Simulation summary

At the PBE0 level, a lanthanum atom occupying a hafnium lattice site neighboring a lutetium atom occupying a hafnium lattice site in monoclinic HfO<sub>2</sub> (P2<sub>1</sub>/c) shows an E<sub>bind</sub> (> 0 is attractive) for (La<sub>Hf</sub>–Lu<sub>Hf</sub>)′′ from La<sub>Hf</sub>′ + Lu<sub>Hf</sub>′ of -0.16 eV.